Simulation summary

Task: estimate the r2SCAN+U+rVV10 result for Ag6NiBr12 (space group R-3).
Answer: closest Ni–Br contact distance 2.55 angstrom and closest Ag–Br contact distance 2.59 angstrom

Q: What does r²SCAN give for Hf3RhSi3 (space group Cmcm)?
A: The L* is 75, the a* value is -1, the b* value is 1 and the chroma C* is 2.